DFT results

compound, symmetry, system, method, remark, result
monoclinic K₂CP₂, "C2/m, no. 12", -, PBEsol, doubtful, average electron effective mass 1.21 m_0
orthorhombic Ge₂Si₃C₇, "Amm2, no. 38", P = 2 GPa, optPBE-vdW, -, calculated band-gap energy 0.00 eV
orthorhombic Pd₂Fe, "Pnma, no. 62", -, EAM (force field), -, lowest optical-branch frequency at the BZ center (negative for an imaginary mode) 57.10 cm^-1
tetragonal PtCo₂Mo, "I4/mmm, no. 139", P = 5 GPa, WC, -, calculated band-gap energy 0.00 eV
cubic SnCuAg₂, "Fm3̄m, no. 225", P = 4 GPa, HSE06, -, calculated band-gap energy 0.00 eV
triclinic C₁₆H₈F₄I₂N₂O₂, "P1̄, no. 2", -, HSE03+SOC, -, calculated E_g (direct) 2.578 eV; hole effective mass m_h* harmonically averaged over directions 1.572 m_0
C4H8Cl2N8Zn, P21/c, at 1.5 GPa, r2SCAN+D3(BJ), -, average electron effective mass 2.42 m_0
Zr3S2Se2Te2, P3m1, P3m1 order with 26% unlike pairs, rev-vdW-DF2, -, density of states within about 0.4 eV of the Fermi energy 0.546 states/eV per atom
Co2Al3, P63/mmc, at 6 GPa, LAK, -, calculated band-gap energy 0.00 eV
rhombohedral V₂Nb₂Ti₃N₇, "R3m, no. 160", P = 5 GPa, LAK, -, density of states within about 0.4 eV of the Fermi energy 0.553 states/eV per atom
trigonal SnPbMgTe₃, "P3m1, no. 156", -, r2SCAN, -, heat of formation -0.56 eV per atom
hexagonal AlB₂, "P6/mmm, no. 191", "+3% [112̄0] uniaxial strain, lateral dimensions fixed", r2SCAN, -, calculated band-gap energy 0.00 eV
monoclinic C₆H₆F₈O₆, "C2/c, no. 15", P = 1 GPa, rVV10, -, maximum distance from C to its first-shell neighbors 1.381 Å; relative volume change -6.116 %
TiMo4, C2/m, +2% biaxial strain in the (010) plane, SevenNet-l3i5 (machine-learned potential), -, mean atomic volume 16.1 Å^3/atom
tetragonal CFN, "P4/nmm, no. 129", -, r2SCAN+D3(BJ), -, average electron effective mass 0.71 m_0
monoclinic Rb₂GeBr₃Cl₂I, "Cm, no. 8", "Cm configuration, 60% heteroatomic pairs", PBE0, -, optical absorption threshold at 10 per micron 2.918 eV; optical reflectivity at a wavelength of 589 nm 12.94 %; RI at 589 nm 2.124; extinction coefficient at 589 nm 0.000; RI at 193 nm 2.639; extinction coefficient at 193 nm 0.257